Computed values

[LAK on r2SCAN geometries] amorphous InGaZnO4, In atom (bonded to 6 O; 3.02 Å from the defect) at interstitial H (charge -1; as H on metal; nearest metals Ga at 1.6 Å, Zn at 2.0 Å, Ga at 2.8 Å, In at 3.0 Å and Ga at 3.3 Å) (remark: such values missed their lab check, which had only other elements; a learned potential made the glass; usually not the lowest form at this charge; includes a lasting rearrangement of the glass): ¹¹⁵In C_Q = -208 MHz